DFT results

At the HSE06+D3 level, CO2 (space group No. 60) shows an energy relative to the Pa-3 phase of 11.65 meV per atom.

At the SG4 level, BaLi2Se4Si (space group No. 121) shows a mean atomic volume of 24.2 A^3/atom.

According to DFT-HSE06, Al4NiRh3 (space group No. 123) has a density of states N(E) averaged over approximately EF ± 0.2 eV of 0.204 states/eV per atom, a Hill-averaged shear modulus GH of 111.7 GPa, a Young's modulus (Voigt–Reuss–Hill average) of 283.7 GPa, an elastic stiffness constant C11 of 324.5 GPa, an elastic stiffness constant C12 of 155.3 GPa and an elastic stiffness constant C13 of 134.5 GPa.

According to DFT-HSE06, ClO4Sb2Y (space group No. 123) has a calculated minimum vertical band gap of 2.450 eV and a hole effective mass mh* harmonically averaged over directions of 0.731 mₑ.

At the DFT-HSE06 level, lithium niobite (LiNbO2) (+1.5% uniaxial strain along [1-100]) shows a calculated band gap of 2.29 eV.

According to r²SCAN+rVV10, ILaNiO6 (space group No. 149) has a largest single-site spin moment (m_max) of 1.673 μB.

At the DFT-PBEsol level, AlCuPtRu (space group No. 216) shows a density ρ of 11.73 g cm⁻³, an average nearest-neighbor distance ⟨dNN⟩ of 2.610 Å, a unit cell dimension a of 6.028 Å and a mean distance d_avg of the 8 nearest atoms from the Cu site of 2.610 Å.

At the r²SCAN+D3(BJ) level, HfSe6SnTa (space group No. 156) shows a mean atomic volume of 24.4 A^3/atom.

According to MACE-MPA-0 (machine-learned potential), Ge2PdPtV2 (space group No. 26) (remark: not the ground state) has a bulk modulus K of 165 GPa.

At the HLE17 level, Bi2HgSn (space group No. 225) (at 4.5 GPa) (remark: doubtful) shows a density of states N(E) averaged over approximately EF ± 0.2 eV of 0.630 states/eV per atom and a ⟨vF⟩ of 8.330 10⁵ m/s.

According to DFT-r2SCAN, AlInSe2 (space group No. 122) has an electron band mass of 0.36 mₑ.

According to HSE12, Sc2AlNbO7 (space group Cm) has a median energy of optical transitions of 10.39 eV.